At the SG4 level, Pb at the In position in In2SnZr5 [I4/mcm] (1 in 8) (remark: doubtful: it includes the strain energy of another functional's geometry) shows an energy of substitution of -0.1 eV.

At the r²SCAN level, Cd4S5Zn [I-4] shows a formation energy per atom of -0.8 eV atom⁻¹.

According to HSE06, a neutral O interstitial in IrO3 [R-3c] (32-atom cell) has a DOS near E_F (about ±0.4 eV) of 0.354 states/eV per atom.

According to DSH, In2STe2 [Fdd2] has a calculated widest gap in the density of states around E_F of 2.428 eV and a calculated HOMO-LUMO gap of 2.428 eV.

According to GGA-PBEsol, a neutral Cu vacancy in Au7Cu2 [P-62m] (27-atom cell) (remark: doubtful) has a DOS near E_F (about ±0.4 eV) of 0.328 states/eV per atom.

According to LAK, Ir3SeSTe4 [Cm] (remark: doubtful: it includes the strain energy of another functional's geometry) has a formation energy per atom of -0.4 eV atom⁻¹.

According to GGA-PBEsol, Si substituting for In (site 2 of 2) in In3Al2As5 [I-4m2] (1 in 9) (remark: doubtful: it relaxed to a cell whose proportions differ from the given one's by over 8%) has an energy of substitution of 1.1 eV.

According to GGA-PBEsol, a neutral Ti-on-Sr antisite (site 1 of 2) in Sr3Ti2SnO9 [P-3m1] (30-atom cell) (remark: doubtful: the cell's symmetry or starting geometry may have kept it from a lower structure) has an average outward relaxation of the first-neighbor shell around the defect of -0.030 angstrom and a maximum atomic displacement in the host lattice of 0.739 angstrom.

According to r2SCAN+SOC, a neutral Ru vacancy (14-fold site) in Ga4PtRu3 [R-3m] (32-atom cell, from the pure elements) (remark: doubtful: it includes the strain energy of another functional's geometry) has an E_f of 0.7 eV.

According to GGA-PBEsol, a neutral Nb vacancy in Br9Cs5Nb2S4 [Immm] (40-atom cell, from the pure elements) has an E_f of 5.7 eV.

According to r2SCAN+rVV10, Ru substituting for Co (site 3 of 4) in Rh3Co4 [R3m] (6.25% Ru) has a DOS near E_F (about ±0.4 eV) of 1.035 states/eV per atom, a spin polarisation of the electronic states near the Fermi level of -35.94 %, a total magnetization of the cell of 37.92 μB and a maximum site-projected spin moment of 2.162 μB.

At the HSE06 level, K4W2OCl10 [I4/mmm] shows a DOS near E_F (about ±0.4 eV) of 0.302 states/eV per atom.